Computed values

hydrogen adatom on hydrogen-precovered rhodium (111) (5.1 × 10¹⁴ preadsorbed atoms/cm²), 1.57 nm² cell / rev-vdW-DF2 / shortest bond from adsorbate H to surface Rh 1.84 Å